1. Cu2SeBr3 in C2/m: r2SCAN+rVV10 calculated band gap 0.00 eV
2. C22H32CdN12O10 in P-1: HSE06 calculated band gap 3.82 eV
3. Pd6Pt5Sn in Cmmm: r2SCAN calculated band gap 0.00 eV
4. ScRuAl in Imma: r2SCAN calculated band gap 0.00 eV
5. Tl2Ta2(HP5O16)(PO4)2 in P21/m: r2SCAN calculated band gap 3.51 eV
6. Ag2SnSbS4 in Pmn21: r2SCAN+rVV10 calculated band gap 0.00 eV
7. SrYCoO4 in C2: HSE06 calculated band gap 3.02 eV
8. Ba3SrSn4O12 in Pmmm: HSE06 calculated band gap 2.65 eV
9. KLuMo2O8 (potassium lutetium double molybdate) in Pbcn: HSE06 calculated band gap 4.98 eV
10. Co2Mn3S8 in C2/m: HSE06 calculated band gap 1.12 eV
11. Ba2La3Cr3Ti2O15 in Cmmm: r2SCAN+U calculated band gap 1.81 eV
12. ZnSbO2Cl in P21/m: HSE06 calculated band gap 3.90 eV
13. Hf2WB6 in P6/mmm: r2SCAN calculated band gap 0.00 eV
14. La3NbO4Se2F2 in Pnma: HSE06 calculated band gap 2.66 eV
15. Hf2NiPdCu2Al2 in P-4m2: r2SCAN calculated band gap 0.00 eV
16. NaTlV2Cl8 in R-3: r2SCAN+U+rVV10 calculated band gap 2.21 eV
17. CrWMoO6 in P-31c: HSE06 calculated band gap 1.74 eV
18. Mn2AgZn9 in P4/mmm: r2SCAN calculated band gap 0.00 eV
19. C4H4N6O7 in P-1: HSE06 calculated band gap 4.02 eV
20. CuMnFe4O8 in F-43m: HSE06 calculated band gap 1.62 eV
21. SrMg3Si2 in C2/m: HSE06 calculated band gap 0.00 eV
22. LaPoF in P6_3/mmc: HSE06 calculated band gap 1.29 eV
23. TiNb12In3 in Pmmm: r2SCAN calculated band gap 0.00 eV
24. CH6LiN5O5 in P2_1/c: r2SCAN+rVV10 calculated band gap 3.56 eV